{"compound": "monoclinic SnGe4Si7", "space_group": "#8", "method": "r2SCAN", "lattice constant a [Å]": 14.72, "unit cell dimension b [Å]": 3.942, "c [Å]": 9.459}
{"compound": "tetragonal Ba2Zn4InGe3", "space_group": "#115", "system": "neutral Zn vacancy (V_Zn) (site 1 of 3), 30-atom cell, from the pure elements", "method": "HSE06", "remark": "doubtful: it includes the strain energy of another functional's geometry", "formation energy [eV]": 1.16}
{"compound": "rhombohedral La2RuZn3", "space_group": "#166", "system": "neutral Zn-on-La antisite (Zn_La), 24-atom cell, from the pure elements", "method": "LAK", "remark": "doubtful: it includes the strain energy of another functional's geometry", "formation energy [eV]": 0.09}
{"compound": "orthorhombic lithium manganese(III) oxide (LiMnO2)", "space_group": "#70", "system": "Ag substitutional on Li (Ag_Li), 1 in 8", "method": "optPBE-vdW", "net magnetic moment of the simulation cell (spin only) [Bohr magnetons]": 0.001, "largest local magnetic moment (spin contribution) [Bohr magnetons]": 3.476}
{"compound": "CsHS", "space_group": "I4/m", "system": "(101) surface, 18.0 Å film", "method": "PBEsol", "surface energy per unit area [J m⁻²]": 0.17}
{"compound": "orthorhombic YPdAs", "space_group": "#62", "system": "(100) facet, 6.9 Å film", "method": "PBEsol", "E_vac − E_F [eV]": 2.62}
{"compound": "monoclinic Ag2SnSTe2", "space_group": "#8", "system": "Bi substitutional on Te (Bi_Te), 1 in 12", "method": "HSE06", "calculated E_gap (HOMO-LUMO) [eV]": 0.000}
{"compound": "tetragonal Ca2Mg3La", "space_group": "#123", "method": "r2SCAN", "DOS within ~0.4 eV of E_F [states/eV per atom]": 0.918}
{"compound": "rhombohedral FeCo4", "space_group": "#166", "system": "(0001) facet, 12.0 Å film", "method": "PBEsol", "mean NN distance [Å]": 2.325, "film thickness measured between the outermost atomic centers [Å]": 10.91, "minimum distance between any two atoms [Å]": 2.261}
{"compound": "orthorhombic FeSc2Si2", "space_group": "#71", "method": "r2SCAN", "DOS within ~0.4 eV of E_F [states/eV per atom]": 0.593}
{"compound": "hexagonal ordered Ta0.375Nb0.625N", "space_group": "#187", "method": "PET-OMAD-S (machine-learned potential)", "K_0 [GPa]": 302}
{"compound": "CaRh6Ge3Sb", "space_group": "P-6m2", "system": "neutral B interstitial, 33-atom cell, from the pure elements", "method": "PBEsol", "formation energy [eV]": 1.10}